Calculated properties

orthorhombic CuGd2In3Pt2Y [No. 38]
functional: r2SCAN
magnetic moment: 0.0 μB/atom

triclinic Al2As4Cu4Ga2MgO20 [No. 1]
functional: r2SCAN
magnetic moment: 0.1 μB/atom

Fe2(SeO3)3 [P63/m]
functional: r2SCAN+U
magnetic moment: 0.0 μB/atom

tetragonal Ni3Pt4Sb [No. 139]
functional: r2SCAN
magnetic moment: 0.4 μB/atom

CaLaY4 [C2/m]
functional: r2SCAN
magnetic moment: 0.0 μB/atom

tetragonal CrF6MgTl2 [No. 139]
functional: r2SCAN+U
magnetic moment: 0.4 μB/atom

trigonal Mn8NbTi3 [No. 156]
functional: r2SCAN
magnetic moment: 0.0 μB/atom

tetragonal CaCu2La2O7 [No. 139]
functional: r2SCAN
magnetic moment: 0.0 μB/atom

monoclinic AlCr2V6 [No. 12]
functional: r2SCAN
magnetic moment: 0.0 μB/atom

Mn2Rh3Ir2 [C2/m]
functional: r2SCAN
magnetic moment: 0.0 μB/atom

triclinic C10H14B2Cl4CuN2O4 [No. 2]
functional: r2SCAN+rVV10
magnetic moment: 0.0 μB/atom

trigonal IrO8SrV2 [No. 164]
functional: r2SCAN
magnetic moment: 0.0 μB/atom